Compound	Symmetry	Case	Method	Surface energy σ [J/m²]
(101̄0)-oriented rhombohedral CoPtF₆ surface	#148	film thickness 5.8 Å	MACE-MPA-0 (machine-learned potential)	0.47